First-principles data

We ran harmonic transition-state theory on RPBE//rev-vdW-DF2 on the reaction Mo(CH3C(CH2)(CH3)N)((CH3)3CN)Cl2* → Mo((CH3)3CN)Cl2* + CH3C(CH2)(CH3)N* on Mo(110) (remark: the barrier may be far too high, as the path may not begin at the reactant's lowest pose; further bonds break past the saddle) and found that its log10 of the forward rate coefficient in s⁻¹ at 200 °C is 8.2, its log10 of the forward rate coefficient in s⁻¹ at 300 °C is 9.0 and its log10 of the forward rate coefficient in s⁻¹ at 400 °C is 9.6. When the surface reaction Mo(HI)(NH)I3(ads) → Mo(NH)I3(ads) + HI(ads) on Mo/N-terminated β-Mo2N(001) is calculated with harmonic transition-state theory on RPBE//rev-vdW-DF2 (remark: the program warned about an electronic state; only an estimate, as no saddle converged), the log10 of the forward rate coefficient in s⁻¹ at 200 °C is 12.1, the log10 of the forward rate coefficient in s⁻¹ at 300 °C is 12.1, the log10 of the forward rate coefficient in s⁻¹ at 400 °C is 12.1 and the log10 of the backward rate constant in site⁻¹ s⁻¹ at 300 °C and unit coverages is 9.6. We ran harmonic transition-state theory on optB88-vdW//rev-vdW-DF2 on CHNH(ads) → CNH(ads) + H(ads) on the Ru(0001) surface (remark: the same calculation in rev-vdW-DF2 missed its lab check on barriers) and found that its log10 of the forward rate coefficient in s⁻¹ at 200 °C is 6.5, its log10 of the forward rate coefficient in s⁻¹ at 300 °C is 7.7, its log10 of the forward rate coefficient in s⁻¹ at 400 °C is 8.6 and its log10 of the backward rate constant in site⁻¹ s⁻¹ at 300 °C and unit coverages is 6.8. When the elementary step cyclo-CH(SiH2)CHCHCHCH* → (Cp)* + SiH2* on the Si termination of IrSi(011) (cell axes b < a < c) is calculated with harmonic transition-state theory on RPBE//rev-vdW-DF2 (remark: the saddle is mainly another motion than the bond's breaking), the log10 of the forward rate coefficient in s⁻¹ at 200 °C is 6.3, the log10 of the forward rate coefficient in s⁻¹ at 300 °C is 7.5, the log10 of the forward rate coefficient in s⁻¹ at 400 °C is 8.4 and the log10 of the backward rate constant in site⁻¹ s⁻¹ at 300 °C and unit coverages is 7.1. We ran harmonic transition-state theory on rev-vdW-DF2 on the reaction HF* → F* + H* on Si-terminated hexagonal MoSi2(10-11) (remark: this method missed its lab check on barriers) and found that its log10 of the forward rate coefficient in s⁻¹ at 200 °C is 8.7, its log10 of the forward rate coefficient in s⁻¹ at 300 °C is 9.1, its log10 of the forward rate coefficient in s⁻¹ at 400 °C is 9.4, its log10 of the backward rate constant in site⁻¹ s⁻¹ at 300 °C and unit coverages is -2.2 and its log10 γ at 300 °C, γ = reaction probability per gas-surface collision is -2.8. We ran harmonic transition-state theory on r2SCAN+rVV10//rev-vdW-DF2 on CH2CH(ads) → C2H2(ads) + H(ads) on the Rh(111) surface (remark: the same calculation in rev-vdW-DF2 missed its lab check on barriers; the slab's lower magnetic state isn't used) and found that its log10 of the forward rate coefficient in s⁻¹ at 200 °C is 11.4, its log10 of the forward rate coefficient in s⁻¹ at 300 °C is 11.7, its log10 of the forward rate coefficient in s⁻¹ at 400 °C is 11.9 and its log10 of the backward rate constant in site⁻¹ s⁻¹ at 300 °C and unit coverages is 7.0. We ran harmonic transition-state theory on rev-vdW-DF2 on CH3CH2OH(ads) → CH3CHOH(ads) + H(ads) on Ir(111) at a F precoverage of 11.6 nm⁻² (surface cell area 1.03 nm²) (remark: this method missed its lab check on clean surfaces' barriers) and found that its log10 of the forward rate coefficient in s⁻¹ at 200 °C is 6.4, its log10 of the forward rate coefficient in s⁻¹ at 300 °C is 7.6, its log10 of the forward rate coefficient in s⁻¹ at 400 °C is 8.4 and its log10 of the backward rate constant in site⁻¹ s⁻¹ at 300 °C and unit coverages is 6.4. We ran harmonic transition-state theory on RPBE//rev-vdW-DF2 on SiO* dissociation to O* and Si* on the W(110) surface and found that its log10 of the forward rate coefficient in s⁻¹ at 200 °C is 11.7, its log10 of the forward rate coefficient in s⁻¹ at 300 °C is 11.9, its log10 of the forward rate coefficient in s⁻¹ at 400 °C is 12.1, its log10 of the backward rate constant in site⁻¹ s⁻¹ at 300 °C and unit coverages is 3.0 and its log10 γ at 300 °C, γ = reaction probability per gas-surface collision is 0.0. We ran harmonic transition-state theory on rev-vdW-DF2 on bond scission in adsorbed SiF3 yielding SiF2* + F* on the Ni/Si termination of NiSi(010) (Miller indices for b < a < c) (remark: this method missed its lab check on barriers) and found that its log10 of the forward rate coefficient in s⁻¹ at 200 °C is 8.9, its log10 of the forward rate coefficient in s⁻¹ at 300 °C is 9.5, its log10 of the forward rate coefficient in s⁻¹ at 400 °C is 10.0 and its log10 of the backward rate constant in site⁻¹ s⁻¹ at 300 °C and unit coverages is 7.0.